Simulation summary

Calculations on Sc3PtNi2 in P4/mmm with HISS yield a calculated energy band gap of 0.00 eV.
Calculations on Pb substituting for Ga (site 2 of 6) in Ga6AlSb7 in Cm (1 in 18) with DFT (r2SCAN) (remark: doubtful) yield an energy of substitution of 1.21 eV.
Calculations on Hf6CN5 in P2/m, No. 10 with r2SCAN+rVV10 yield a density of electronic states g(E) within roughly 0.4 eV on either side of the Fermi level of 0.250 states/eV per atom.
With PET-OMAD-S (machine-learned potential), we obtain for substitutional zinc on the magnesium site in MgIrP (magnesium iridium phosphide) in Pnma, No. 62 (1 in every 8 substituted) an energy of substitution of 1.06 eV.
Calculations on the (110) surface of TiTaNb2N4 in P4mm (4.3 Å film) with hybrid DFT (HSE06) (remark: doubtful: it includes the strain energy of another functional's geometry) yield a specific surface energy of 1.35 J m-2.
With DFT (LDA), we obtain for the (100) facet of PdAu2Al6 intermetallic in Immm, No. 71 (t_film = 4.2 Å) (remark: doubtful: it includes the strain energy of another functional's geometry) a specific surface energy of 1.38 J m-2.
Calculations on Ti substituting for Al in CuAlCl4 in I-4 (1 in 5) with hybrid DFT (HSE06) yield a calculated HOMO-LUMO energy gap ΔE_HL of 2.555 eV, a total magnetic moment per cell of 1 Bohr magnetons and a highest spin magnetic moment among all atomic sites of 0.843 Bohr magnetons.
With hybrid DFT (HSE06), we obtain for triclinic CuWO4(100) in P-1, No. 2 (t_film = 4.6 Å) (remark: not the ground state) a conduction band minimum below the vacuum level of 4.25 eV.